{"formula": "ordered Hf0.5Zr0.5O2", "sg": "Pc, #7", "case": "F(O)–La(Hf) pair, polar orthorhombic phase, Hf and Zr in alternate (001) planes, charge +1, spin 1/2, on the O site with 1 Hf and 2 Zr at a mean 2.11 Å, about C1 symmetry, nucleus: O with 1 O at 2.07 Å, 2 Hf at 2.20 to 2.25 Å and 2 Zr at 2.21 to 2.35 Å, 2.07 Å from the atom with the most spin", "xc": "r2SCAN on HSE06 geometries", "remark": "a lower, rearranged state exists", "quadrupole coupling eQVzz/h of ¹⁷O [MHz]": -5.96, "net spin on the atom (in its Voronoi cell) [electrons]": 0.389}
{"formula": "HfSiO4", "sg": "I4_1/amd, #141", "case": "La(Hf)–La(Hf) pair, charge -1, spin 1/2, about C2h symmetry, nucleus: O with 1 Si at 1.61 Å and 2 La at 2.33 to 2.38 Å, with the most spin, mean of 2 alike", "xc": "r2SCAN on HSE06 geometries", "remark": "the sign means little, as η is near 1", "quadrupole coupling eQVzz/h of ¹⁷O [MHz]": -3.12}
{"formula": "alpha-Al2O3", "sg": "R-3c, #167", "case": "Cl(O)–Y(Al) pair, charge 0, spin 1/2, about C1 symmetry, nucleus: O with 3 Al at 1.79 to 1.90 Å and 1 Y at 2.09 Å, 2.09 Å from the atom with the most spin", "xc": "r2SCAN on HSE06 geometries", "remark": "this charge is never the stable one", "quadrupole coupling eQVzz/h of ¹⁷O [MHz]": 3.20, "net spin on the atom (in its Voronoi cell) [electrons]": 0.045}
{"formula": "monoclinic HfO2", "case": "Al(Hf)–Sn(Hf) pair, charge 0, spin 1/2, about C1 symmetry, nucleus: O with 1 Al at 1.93 Å and 2 Hf at 2.02 to 2.04 Å, 2.63 Å from the atom with the most spin", "xc": "r2SCAN on HSE06 geometries", "remark": "a lower, rearranged state exists", "quadrupole coupling eQVzz/h of ¹⁷O [MHz]": -0.38, "net spin on the atom (in its Voronoi cell) [electrons]": 0.043}
{"formula": "hexagonal GeO2", "case": "N(O)–N(O) pair, charge -1, spin 1/2, about C1 symmetry, nucleus: O with 2 Ge at 1.73 to 1.77 Å, 2.91 Å from the atom with the most spin", "xc": "r2SCAN on HSE06 geometries", "remark": "this charge is never the stable one", "quadrupole coupling eQVzz/h of ¹⁷O [MHz]": -7.50, "net spin on the atom (in its Voronoi cell) [electrons]": 0.017}
{"formula": "quartz (SiO2)", "sg": "P3_221, #154", "case": "Os(Si), charge +2, spin 1, about C2 symmetry, nucleus: O with 1 Si at 1.72 Å and 1 Os at 1.77 Å, 1.77 Å from the atom with the most spin, mean of 2 alike", "xc": "r2SCAN on HSE06 geometries", "remark": "the ground state is unsure", "quadrupole coupling eQVzz/h of ¹⁷O [MHz]": -5.68, "net spin on the atom (in its Voronoi cell) [electrons]": 0.187}
{"formula": "m-ZrO2", "case": "Ge(Zr)–Ta(Zr) pair, charge 0, spin 1/2, about C1 symmetry, nucleus: O with 1 Ta at 2.07 Å and 2 Zr at 2.12 to 2.20 Å, 2.61 Å from the atom with the most spin", "xc": "r2SCAN on HSE06 geometries", "remark": "this charge is never the stable one", "quadrupole coupling eQVzz/h of ¹⁷O [MHz]": -1.30, "net spin on the atom (in its Voronoi cell) [electrons]": 0.062}
{"formula": "beta-Ga2O3", "sg": "C2/m", "case": "Be on Ga's site next to In on Ga's site, charge +1, spin 1, on the Ga site with 4 O at a mean 1.84 Å and the Ga site with 6 O at a mean 2.00 Å, about C1 symmetry, nucleus: O with 3 Ga at 1.87 to 2.00 Å, 4.55 Å from the atom with the most spin", "xc": "r2SCAN on HSE06 geometries", "quadrupole coupling eQVzz/h of ¹⁷O [MHz]": 1.04, "net spin on the atom (in its Voronoi cell) [electrons]": 0.249}